Computed values

monoclinic Ag2Ga3 intermetallic in C2/c; r2SCAN; CIE L*: 89; CIE a*: 1; yellowness (b*): 1; metric chroma C*ab: 2
Sr2Ir4AlSi3 in P-4m2; r2SCAN; CIE L*: 76; CIE a*: 6; yellowness (b*): 1; metric chroma C*ab: 6
tetragonal Mg4HfZn5 intermetallic in P4/mmm; r2SCAN; CIE L*: 88; CIE a*: 1; yellowness (b*): 2; metric chroma C*ab: 2
monoclinic Ba3Rh2Hg2 intermetallic in C2/m; r2SCAN; CIE L*: 75; CIE a*: 0.00; yellowness (b*): 2; metric chroma C*ab: 2
triclinic Ag6InGa2 intermetallic in P-1; r2SCAN; CIE L*: 88; CIE a*: 0.00; yellowness (b*): 1; metric chroma C*ab: 1
Hf2ZrNi2Pd2P4 in Pm; r2SCAN; CIE L*: 75; CIE a*: 1; yellowness (b*): 2; metric chroma C*ab: 2
orthorhombic Ba2AuZn intermetallic in Amm2; r2SCAN; CIE L*: 82; CIE a*: 1; yellowness (b*): 18; metric chroma C*ab: 18
orthorhombic Ba3PtAu2 intermetallic in Cmmm; r2SCAN; CIE L*: 66; CIE a*: -7; yellowness (b*): -4; metric chroma C*ab: 8
cubic gadolinium nickel oxide GdNi7O12 in Im-3; r²SCAN+U; CIE L*: 58; CIE a*: 6; yellowness (b*): -3; metric chroma C*ab: 7
tetragonal lanthanum iridium silver carbide La2IrAgC in P4/mmm; r2SCAN; CIE L*: 75; CIE a*: 4; yellowness (b*): 0.00; metric chroma C*ab: 4
orthorhombic Ca2Zn3Al5 intermetallic in Ibam; r2SCAN; CIE L*: 80; CIE a*: 2; yellowness (b*): -2; metric chroma C*ab: 3
TiCoSi in P-62m; r2SCAN; CIE L*: 79; CIE a*: 0.00; yellowness (b*): 1; metric chroma C*ab: 1
rhombohedral chromium iron germanide Cr2Fe3Ge2 in R3m; r2SCAN; CIE L*: 78; CIE a*: 3; yellowness (b*): 3; metric chroma C*ab: 4
tetragonal Ta3Ga2 intermetallic in P4/mbm; r2SCAN; CIE L*: 75; CIE a*: 1; yellowness (b*): 2; metric chroma C*ab: 2
YZr3Ru4 in R-3m; r2SCAN; CIE L*: 75; CIE a*: 4; yellowness (b*): 2; metric chroma C*ab: 4
monoclinic Ca3Ag7Zn4 intermetallic in C2/m; r2SCAN; CIE L*: 91; CIE a*: 0.00; yellowness (b*): 3; metric chroma C*ab: 3
cubic YAgZnIn intermetallic in F-43m; r2SCAN; CIE L*: 83; CIE a*: 2; yellowness (b*): 7; metric chroma C*ab: 7
YRh4In6 in I-42m; r2SCAN; CIE L*: 77; CIE a*: 2; yellowness (b*): 8; metric chroma C*ab: 8
cubic PdPtIn2 intermetallic in Fm-3m; r2SCAN; CIE L*: 71; CIE a*: -1; yellowness (b*): -1; metric chroma C*ab: 1
tetragonal hafnium titanium copper germanide HfTiCu2Ge4 in P4mm; r2SCAN; CIE L*: 79; CIE a*: -2; yellowness (b*): 3; metric chroma C*ab: 4
Ni2CuGa in P4/mmm; r2SCAN; CIE L*: 81; CIE a*: 2; yellowness (b*): 4; metric chroma C*ab: 4
monoclinic cobalt palladium selenide Co2PdSe4 in C2/m; r2SCAN; CIE L*: 77; CIE a*: 1; yellowness (b*): 5; metric chroma C*ab: 5
tetragonal TiNbGe2Sb2 in P4mm; r2SCAN; CIE L*: 78; CIE a*: -2; yellowness (b*): -2; metric chroma C*ab: 3
orthorhombic scandium manganese boride ScMn2B4 in Immm; r2SCAN; CIE L*: 77; CIE a*: 3; yellowness (b*): 3; metric chroma C*ab: 5
hexagonal Sc2TiZn6 intermetallic in P6/mmm; r2SCAN; CIE L*: 77; CIE a*: 0.00; yellowness (b*): 7; metric chroma C*ab: 7
orthorhombic CaLa5Ga6 intermetallic in Cmmm; r2SCAN; CIE L*: 85; CIE a*: -3; yellowness (b*): 2; metric chroma C*ab: 4
hexagonal yttrium palladium aluminum silicide Y3PdAl3Si2 in P-62m; r2SCAN; CIE L*: 76; CIE a*: 4; yellowness (b*): 0.00; metric chroma C*ab: 4
monoclinic ScPt5 intermetallic in C2/m; r2SCAN; CIE L*: 81; CIE a*: 0.00; yellowness (b*): 0.00; metric chroma C*ab: 1
Hf3RhIrCuAl3 in P-6; r2SCAN; CIE L*: 79; CIE a*: 2; yellowness (b*): 1; metric chroma C*ab: 2
tetragonal Ti4NiRu intermetallic in P4/mmm; r2SCAN; CIE L*: 80; CIE a*: -2; yellowness (b*): 2; metric chroma C*ab: 3
Pd5Au2Bi in I4/mmm; r2SCAN; CIE L*: 83; CIE a*: 0.00; yellowness (b*): 5; metric chroma C*ab: 5
cubic TaNb6Ir intermetallic in Pm-3; r2SCAN; CIE L*: 84; CIE a*: -1; yellowness (b*): 2; metric chroma C*ab: 2